DFT results

DFT-r2SCAN gives a neutral missing Co atom (site 2 of 4) in rhombohedral Hf<sub>3</sub>Co<sub>8</sub>Cu in R3m (36-atom cell, chemical potentials of the pure elements) (remark: doubtful) a defect formation energy of 2.10 eV.